DFT results

SrCuSe2 in Cmcm (+1.2% biaxial strain in the (001) plane) was studied in HSE06, where its density of states N(E) averaged over approximately EF ± 0.2 eV equals 0.088 states/eV per atom.